First-principles data

| formula | space group | system | theory | work function Φ [eV] |
|---|---|---|---|---|
| intermetallic Cr<sub>4</sub>Al(110) surface | I4/m | film thickness 13.6 Å | rMGGAC | 3.90 |